{"compound": "hydrogen-terminated silicon (100)-(2×1) with one hydrogen atom at each end of every dimer", "system": "band of the rock of CH3 bonded to N (the 2nd highest in wavenumber of 3 such; 2 modes per cell) at the reacting site after the step Si-H* + HfCp(NMe2)3 → Si-Hf(C5H5)(NMe2)2* + HNMe2, 1.2 nm² cell", "method": "r2SCAN+rVV10", "remark": "the product may have lower forms", "intensity-weighted mean harmonic frequency [cm^-1]": 1145, "harmonic band position after H → D exchange [cm^-1]": 923}